formula; method; remark; result
Fm-3m copper (111) on Fm-3m germanium telluride (100); r2SCAN+rVV10 with HSE06 band edges; this method failed a lab check: a barrier's change between two metals on one substrate; "Schottky barrier height for electrons 0.315 eV; Schottky barrier height for holes -0.0332 eV"
Pnma strontium yttrium oxide (001)/P4₁2₁2 silica (001), lattice match 2; r2SCAN+rVV10; -; "closest atomic contact across the interface 1.64 Å; interface dipole potential -4.07 eV"
Mo on Si(001); r²SCAN; -; interfacial energy γ 0.949 J m⁻²
Fm-3m silver (110) on P-3m1 Li₂CeP₂ (0001); r2SCAN+rVV10 with HSE06 band edges; this method failed a lab check: a barrier's change between two metals on one substrate; "Schottky barrier height for electrons 0.497 eV; Schottky barrier height for holes 0.938 eV"
Pm-3m TiRu (110) on P6₃mc aluminum nitride (11-20); r2SCAN+rVV10 with HSE06 band edges; this method failed a lab check: a barrier's change between two metals on one substrate; "Schottky barrier height for electrons 2.62 eV; Schottky barrier height for holes 3.03 eV"
C2/m barium bismuthate (010)/P4₂/mnm titanium dioxide (110) heterojunction; r2SCAN+rVV10 with HSE06 band edges; -; "VBO (BaBiO₃ relative to TiO₂) 1.50 eV; CBO (BaBiO₃ relative to TiO₂) -1.29 eV"
P4/nmm BiOF(001) on F-43m GaP(110); r2SCAN+rVV10 with HSE06 band edges; -; "VBO (BiOF relative to GaP) -3.02 eV; CBO (BiOF relative to GaP) -1.03 eV"
Sr₃Fe/a-ZrO₂; r²SCAN; "a learned potential made the glass; this method failed a lab check: effective work function on HfO₂"; effective work function 3.58 eV
alumotantite (aluminium tantalate); r²SCAN; -; in-plane strain for the best simple epitaxial match to the silicon (111) substrate 13.9 %
P6₃/mmc vanadium phosphide (10-10)/Fm-3m copper (110), lattice match 4; r2SCAN+rVV10; -; "work per unit area to separate the interface into two free surfaces 2.52 J m⁻²; closest atomic contact across the interface 2.15 Å; contact potential difference 0.342 eV"
Pnna bismuth tantalate (010)/Pnma lanthanum borate (011); r2SCAN+rVV10; -; "work per unit area to separate the interface into two free surfaces 1.62 J m⁻²; closest atomic contact across the interface 2.40 Å; interface dipole potential 0.540 eV"
Fm-3m neodymium monosulfide (100) on P6₃/mmc tungsten disulfide (0001); r2SCAN+rVV10 with HSE06 band edges; "this method failed a lab check: a barrier's change between two metals on one substrate; 4f levels left out"; "Schottky barrier height for electrons 0.409 eV; Schottky barrier height for holes 1.09 eV"